Computed values

monoclinic Sb8Te3Se3 (C2/m, #12)
functional: DFT (PBE)
mean separation ⟨d⟩ between antimony and its 3 closest neighbors: 2.934 angstrom